Computed values

When a vanadium atom occupying an Y lattice site in cubic Y$_{2}$O$_{3}$ (Ia$\bar{3}$, no. 206) (on the Y site with 6 O neighbours at a mean 2.28 Å, net spin 1 μB at charge +3 and 0 μB at charge +2) is calculated with r2SCAN meta-GGA (remark: one charge would lose its carrier to a band; from an extrapolated curve; such values missed their lab check), the Franck–Condon relaxation energy in charge state +3 after a vertical transition from charge state +2 is 1.05 eV and the Huang–Rhys factor in charge state +3, starting from the geometry of charge state +2 is 34.

When the band of the rock of CH3 bonded to C (mixed with the rock of CH3 bonded to N; the highest in wavenumber of 3 such; 4 modes per cell) at the reacting site after the step O-H* + Hf(NEtMe)4 → O-Hf(NEtMe)3* + HNEtMe on α-cristobalite SiO$_{2}$(101) surface with 4.9 single silanol groups per nm² (1.6 nm² cell) is calculated with r2SCAN+rVV10 (remark: such values missed their lab check in r2SCAN+rVV10; the product may have lower forms), the intensity-weighted ⟨ν̃_harm⟩ is 1081 cm⁻¹.

When the B$_{In}$ defect in ZnInGaO$_{4}$ (R3m, no. 160) (ordered model, charge +3, 1 unpaired electron, B relaxed off the site, no free-carrier scattering, 1e20 defects/cm³) is calculated with r2SCAN + T-matrix and Boltzmann transport (remark: this method missed its lab check on dopants that give free carriers; leaves out scattering by the defect's spin or reorientation; the real, disordered material conducts heat much less well), the average phonon-defect scattering rate at 0.5 THz due to the mass difference only is 0.013 ns⁻¹, the average phonon-defect scattering rate at 1 THz due to the mass difference only is 0.19 ns⁻¹, the average phonon-defect scattering rate at 1.5 THz due to the mass difference only is 0.89 ns⁻¹, the average phonon-defect scattering rate at 2 THz due to the mass difference only is 1.7 ns⁻¹, the average phonon-defect scattering rate at 3 THz due to the mass difference only is 13 ns⁻¹ and the average phonon-defect scattering rate at 4 THz due to the mass difference only is 30 ns⁻¹.

We ran DFT (PBEsol) on TaC (Fm$\bar{3}$m, no. 225) (in tension along [110], other stresses relaxed) (remark: not checked against measurements; in r2SCAN an instability sets in before the peak) and found that its engineering strain corresponding to the ideal tensile strength is 37.5 %.

We ran r2SCAN meta-GGA on HfO$_{2}$ (polar orthorhombic Pca2₁) doped with Y on 6.25% of the cation sublattice and charge-balanced by vacancies on 1.56% of O sites ((001) film at -1% biaxial strain, one quasi-random Hf30Y2O63 cell, uniform polarization reversal with the polar and spacer layers swapping roles) (remark: the same calculation in r2SCAN+rVV10 missed its lab check; real films switch at far lower fields) and found that its intrinsic E$_{c}$ from the steepest slope of the path (forward) is 14.9 MV/cm and its theoretical intrinsic coercivity from the steepest slope of the polarization-reversal path, backward is 10.9 MV/cm.

We ran HSE06 at r2SCAN's lattice on the (N$_{i}$–S$_{C}$) defect complex in 4H-SiC (P6$_{3}$mc, no. 186) (4H polytype, charge -1, Cs symmetry, local vibrational mode: the only one) and found that its harmonic wavenumber is 1042 cm⁻¹.

We ran r2SCAN+rVV10 on rutile TiO2 with 1 P for Ti and 1 N for O in 16 formula units (lowest arrangement found, stress-free, space group Cm, the ideal rutile cell's axes a ≤ b) (remark: this method missed its lab check; the rutile cell is partly reconstructed; the rutile cell can't hold a distortion that may lower it; the cell is polar, so this may be a frozen ferroelectric's response; undoped rutile TiO2 comes out much too soft) and found that its wavenumber of the soft transverse optical phonon polarised along a is 129 cm⁻¹, its soft-mode frequency ω$_{s}$ in the b direction is 129 cm⁻¹, its frequency of the soft mode polarized along c is 84 cm⁻¹, its soft-mode fraction of the ionic dielectric tensor component ε$_{ion}$,aa is 0.13, its ratio of the soft-mode dielectric strength to the ionic permittivity along b is 0.18 and its soft-mode dielectric strength normalised to the sum over all polar phonons (E ∥ c) is 0.22.

When aqueous-phase Ge-O bond scission by HF in the SiGe oxide model cluster Ge(OH)$_{3}$-OSiH$_{3}$ (1 further explicit water, etchant at 1 mol/L, associative path) is calculated with ωB97M-V/SMD//B3LYP-D4 (remark: this method missed its lab check), the electronic part (gas phase) of the Gibbs activation barrier at 25 °C is -32.4 kJ/mol, the ΔΔG‡_solv (continuum model, 25 °C) is 26.4 kJ/mol, the zero-point vibrational energy (ZPVE) contribution to the Gibbs energy of activation at 25 °C is 3.5 kJ/mol, the thermal enthalpy correction to ΔG‡ (excluding ZPE) at 25 °C is -2.3 kJ/mol and the -TΔS term in the Gibbs free energy barrier at 25 °C is 49.7 kJ/mol.

When a Cl atom (in Cl3Si; bonded to Si) of reacted SiCl4 (split into Cl3Si (on O and Ti) and Cl (on Ti)) on bare anatase-phase TiO$_{2}$ (101) substrate (coverage 0.86 per nm²) is calculated with r2SCAN ΔSCF on r2SCAN+rVV10 geometries (remark: not checked against measurements; other products may be lower), the Cl 2p3/2 core-level shift (CLS) from the line of Cl bound to Si in gas-phase SiCl$_{4}$ is -1.21 eV, the Cl 2p3/2 binding-energy shift excluding final-state relaxation, relative to Cl bound to Si in gaseous SiCl$_{4}$ is -0.05 eV and the screening contribution to the Cl 2p3/2 binding energy shift with respect to Cl bound to Si in gaseous SiCl$_{4}$ is -1.16 eV.

When an N vacancy with added F near the interface of HfO2 on GaN(0001) (1.5 Å into the GaN from interface 1, the Ga face, (0001), of GaN against HfO2) is calculated with r2SCAN meta-GGA (remark: one site in one model; the defect moves or rebonds away from this site; includes a wider rearrangement of the stack; not checked against measurements), the energy gained by binding F, relative to interstitial F 5.1 Å into GaN, for E$_{F}$ at the GaN valence-band edge is 3.39 eV and the binding energy (positive if bound) relative to interstitial F 5.1 Å into the GaN, Fermi level at mid-gap of GaN is 3.18 eV.

We ran rev-vdW-DF2 on the band of the bend of OH bonded to two Al and Zn (the 2nd highest in wavenumber of 3 such; one mode per cell) at the reacting site after the step O-SiMe3* + ZnEt2 → O-ZnEt* + SiMe3Et (earlier: SiMe3(NMe2) binds at O-H and loses NMe2 as HNMe2) on hydroxylated α-Al$_{2}$O$_{3}$(0001) slab bearing 15.3 bridging OH per square nanometer of surface (1.4 nm² cell) (remark: such values missed their lab check in r2SCAN+rVV10; the product may have lower forms) and found that its harmonic wavenumber is 1012 cm⁻¹.

When the (O$_{C}$–Mg$_{C}$) defect complex in cubic diamond (C) (charge -1, spin 1/2, about Cs symmetry, nucleus: C with 3 C at 1.48 to 1.50 Å and 1 Mg at 2.55 Å, with the most spin) is calculated with DD-PBE0 on HSE06 geometries, the ¹³C isotropic hyperfine parameter a$_{iso}$ is 140 MHz, the b(¹³C) (where A∥ = a + 2b) is 76.6 MHz and the N↑ − N↓ in the atom's Voronoi cell is 0.647 electrons.

When the reaction Si-H* + Mn(EtCp)2 → Si-Mn(EtCp)* + EtCpH (ligand exchange on a hydrogen-ended surface) on Si(100)-(2×1)-H with singly H-terminated dimer atoms (1.18 nm² cell) is calculated with RPBE//r2SCAN+rVV10 (remark: not checked against measurements; a higher saddle may lie on the way; a spin crossing wasn't calculated; its electronic state is in doubt; the gas's spin state is unsure; the path was followed in a higher electronic state; the saddle covers only a later part of the step), the ΔE$_{TS}$ with reactants at infinite separation as reference is 1.55 eV.

We ran rev-vdW-DF2 on the reaction Rh(EtCp)(chd)* → Rh(cyclo[C(CHCH3)CHCHCHCH])(chd)* + H* on Rh(211) precovered with 7.3 CO per nm² (1.78 nm² cell, chd: 1,3-cyclohexadiene) (remark: this method missed its lab check on clean surfaces' barriers; it binds differently on the clean surface) and found that its transition-state destabilization relative to the clean surface, both energies referenced to the gas (positive = less stable) is 0.88 eV.

When an O atom (neighbours Ga at 1.88 Å (which has 3 O), Zn at 1.95 Å (5 O), Zn at 2.06 Å (4 O), In at 2.18 Å (6 O); 2.83 Å from the defect) at an O vacancy (charge +1; the missing O was bonded to 3 Ga; nearest metals Ga at 1.8 Å, Ga at 1.9 Å, Ga at 2.2 Å, Zn at 2.8 Å and Ga at 3.5 Å) in non-crystalline In–Ga–Zn oxide with [In]:[Ga]:[Zn] = 1:2:1 is calculated with r2SCAN meta-GGA (remark: a learned potential made the glass; this form is never the stable one in HSE06), the site-projected s spin magnetisation (PAW sphere) is 0.007 electrons and the atomic p spin population (PAW sphere) is 0.050 electrons.

When polar orthorhombic (Pca21) HfO$_{2}$ with Ca on 3.12% of the cation sites and Mo on 3.12% of the cation sites (stress-free, one quasi-random Hf30CaMoO64 cell) is calculated with r2SCAN+rVV10, the effective coordination number of calcium is 6.8, the d$_{mean}$(Ca), bond length is 2.291 Å, the effective coordination number of hafnium is 6.7, the d$_{mean}$(Hf), bond length is 2.129 Å, the effective coordination number of molybdenum is 6.1 and the d$_{mean}$(Mo), bond length is 1.965 Å.